First-principles data

When GdNi4B [P6/mmm] is calculated with r²SCAN, the gadolinium 5d density of states at the Fermi energy per eV per gadolinium atom is 0.29, the gadolinium 4f density of states at the Fermi energy per eV per gadolinium atom is 0.018, the nickel 3d density of states at the Fermi energy per eV per nickel atom is 0.33 and the boron 2p density of states at the Fermi energy per eV per boron atom is 0.21.
When Sr2Pd2Sn3 [C2/m] is calculated with r²SCAN, the strontium 4d density of states at the Fermi energy per eV per strontium atom is 0.53, the palladium 4d density of states at the Fermi energy per eV per palladium atom is 0.20, the tin 5s density of states at the Fermi energy per eV per tin atom is 0.065 and the tin 5p density of states at the Fermi energy per eV per tin atom is 0.43.
We ran r²SCAN on Mg4FeRh5 [P4/mmm] and found that its iron 3d density of states at the Fermi energy per eV per iron atom is 0.14 and its rhodium 4d density of states at the Fermi energy per eV per rhodium atom is 0.42.
When Ga1 La2 Pt3 [Fmmm] is calculated with r²SCAN, the lanthanum 5d density of states at the Fermi energy per eV per lanthanum atom is 0.66, the lanthanum 4f density of states at the Fermi energy per eV per lanthanum atom is 0.073, the platinum 5d density of states at the Fermi energy per eV per platinum atom is 0.20, the gallium 4s density of states at the Fermi energy per eV per gallium atom is 0.038 and the gallium 4p density of states at the Fermi energy per eV per gallium atom is 0.67.
When O5 Os1 Sr1 Zn1 [P-1] is calculated with r²SCAN, the strontium 4d density of states at the Fermi energy per eV per strontium atom is 0.039, the zinc 3d density of states at the Fermi energy per eV per zinc atom is 0.032, the osmium 5d density of states at the Fermi energy per eV per osmium atom is 0.95 and the oxygen 2p density of states at the Fermi energy per eV per oxygen atom is 0.20.
We ran r²SCAN on Au2 Ca2 Mg3 [C2/m] and found that its calcium 3d density of states at the Fermi energy per eV per calcium atom is 0.46 and its gold 5d density of states at the Fermi energy per eV per gold atom is 0.033.
When Ba2GaBiP [P21/m] is calculated with r2SCAN+rVV10, the barium 5d density of states at the Fermi energy per eV per barium atom is 0.44, the gallium 4s density of states at the Fermi energy per eV per gallium atom is 0.11, the gallium 4p density of states at the Fermi energy per eV per gallium atom is 0.46, the bismuth 6s density of states at the Fermi energy per eV per bismuth atom is 0.042, the bismuth 6p density of states at the Fermi energy per eV per bismuth atom is 0.32 and the phosphorus 3p density of states at the Fermi energy per eV per phosphorus atom is 0.17.
When Co7 W1 [Fm-3m] is calculated with r²SCAN, the tungsten 5d density of states at the Fermi energy per eV per tungsten atom is 0.73 and the cobalt 3d density of states at the Fermi energy per eV per cobalt atom is 0.87.